Calculated properties

phenakite-type Be2GeO4
functional: r²SCAN
bulk modulus: 175 GPa

ordered Ga0.25Al0.75(111) slab (Pm-3m)
functional: r²SCAN
surface energy: 0.75 J/m²

Sr3Co2O6(010) slab (C2/c), on: cation
functional: r²SCAN+U
remark: with the NH3 split
energy change upon NH3 adsorption on a metal or metalloid ion: -0.99 eV

Fe3Co4Si (P4/mmm)
functional: r²SCAN
weighted surface energy of the Wulff shape: 2.601 J/m²
Wulff shape flatness: 1.01
equilibrium crystal shape (ECS) elongation: 1
sphericity of the equilibrium crystal shape: 0.96
formation energy at a particle size of 5 nm: -0.074 eV atom⁻¹